DFT results

CuCd<sub>2</sub>GaTe<sub>4</sub> (space group #121), temperature: 300, carriers: holes, doping: 19
functional: strained cells' stresses (r2SCAN+rVV10)
AMSET input longitudinal modulus: 74 GPa

orthorhombic germanium selenide, temperature: 300, carriers: holes, doping: 19
functional: strained cells' stresses (r2SCAN+rVV10)
AMSET input longitudinal modulus: 56 GPa

SbSiTe3 (space group R-3), temperature: 300, carriers: holes, doping: 19
functional: strained cells' stresses (r2SCAN+D4)
AMSET input longitudinal modulus: 40 GPa

2H-WSe2 (space group P63/mmc), temperature: 300, carriers: holes, doping: 19
functional: strained cells' stresses (r2SCAN+rVV10)
AMSET input longitudinal modulus: 103 GPa